Calculated properties

Calculations on As2Ga3P in I-4m2, No. 119 with PBEsol0 yield a calculated energy gap of 2.32 eV.